Compound & Space group & Case & Method & Remark & Result \\
\hline
titanium tantalum nitride TiTaN$_{2}$ & I4$_{1}$/amd & indium atom occupying a tantalum lattice site (In$_\text{Ta}$), an ordered alloy & r²SCAN & - & QTAIM atomic charge q(In) 1.75 e; μ(In) 0 Bohr magnetons; relaxation volume 5.3 Å³; closest In-N contact 2.20 Å \\
bare (110) face of In$_{0.5}$Ga$_{0.5}$As & - & surface In atom (bonded to 3 As, and to N of the adsorbate; 0.4 Å below the adsorbate-free surface's top heavy atom) beside intact adsorbed SiMe2(NMe2)2, coverage 0.69 per nm² & r2SCAN on r2SCAN+rVV10 geometries & the alloy is an ordered stand-in & Bader charge on In in the ground state 0.89 e; Bader charge on In in the core-hole state, including the charge of the hole 0.99 e \\
hydroxylated bixbyite In2O3(111), with 3.4 bridging OH per nm² & - & surface In atom (bonded to 5 O, and to N of the adsorbate; 1.3 Å below the adsorbate-free surface's top heavy atom; one of 2 alike) beside the adsorbed product of the step OH* + NH3 → NH2* + H2O, coverage 0.56 per nm² & r2SCAN on r2SCAN+rVV10 geometries & the product may have lower forms & Bader charge on In in the ground state 1.91 e; Bader charge on In in the core-hole state, including the charge of the hole 2.32 e; initial-state In 3d5/2 CLS range over like atoms (max − min) 0.14 eV \\
intermetallic Ni$_{2}$Al$_{3}$ & P$\bar{3}$m1 & vacancy-assisted indium migration, on Al's site, paired with a vacancy of Al & r²SCAN & - & Bader charge on In at the saddle point 0.03 e; μ(In) at the transition state 0 Bohr magnetons; transition-state relaxation volume 4.3 Å³; d$_{min}$(In-Ni) at the TS 2.49 Å; d$_{min}$(In-Al) at the TS 2.77 Å \\